DFT results

Compound	Symmetry	System	Method	Remark	Result
Co14Al	P4_2/mnm	Ne_i	r2SCAN	with the framework broken	binding energy of an extra neon atom to the host lattice -6.30 eV
D019 YAl3	P63/mmc	-	r2SCAN	-	mean energy for a set of vacant lattice sites 1.65 eV
Y2Se3	Ia-3	-	a search for surface states (r²SCAN)	-	theoretical portion of the bandgap spanned by surface states 0.12 eV; theoretical band gap narrowing due to occupied surface states 0.12 eV; theoretical intrusion of empty surface bands into the bulk gap 0.00 eV
Zr7N8	P-1	(-212) surface	r2SCAN	-	surface energy σ 1.42 J m-2
Pd2Te (010)	Pnma	-	r2SCAN	-	workfunction 4.67 eV
Sc3AuN	Pm-3m	-	r2SCAN	-	ρ 6.80 g/cm3; E_hull (compound itself excluded from the hull) 45 meV atom⁻¹; E_coh 5.33 eV per atom; DOS at the Fermi level 1.21 per eV per atom
Sc2FeSi2	C2/m	-	PBEsol	-	bulk modulus K 129 GPa
Pd6Ag2S	Fm-3m	-	r2SCAN	-	ρ 10.20 g/cm3; E_hull (compound itself excluded from the hull) -10 meV atom⁻¹; E_coh 3.86 eV per atom; DOS at the Fermi level 0.30 per eV per atom
TbAl4 (105)	Imma	-	r2SCAN	-	surface energy σ 1.23 J m-2
zircon-type YVO4 (100)	-	-	band alignment in G0W0 (on r²SCAN's bands)	-	G0W0 ionization potential of the most stable surface 9.02 eV; EA (G0W0) 3.82 eV
Sb4SeS2	R-3m	-	r²SCAN+D4	without spin-orbit coupling	theoretical electronic band gap 0.00 eV
ZnFeRhO4	Imma	V_O[0]	r²SCAN+U	-	M_tot(with vacancy) − M_tot(pristine) 0.00 μ_B